DFT results

Formula & System & Method & Remark & Bader charge of the reacting Ru atom at the transition state [e] & Bader charge of the reacting Hf atom at the transition state [e] & Bader charge of the reacting I atom at the transition state [e] \\
\hline
bare Ru(0001) & reaction HfI4 → HfI3* + I* at a full inhibitor layer of aniline (bound by aniline → C6H6N* + ½ H2; 1.9 per nm²), 1.57 nm² cell & r²SCAN+rVV10 & an unconfirmed saddle; the inhibitors move aside, over an unknown barrier & 0.01 & 1.88 & -0.28 \\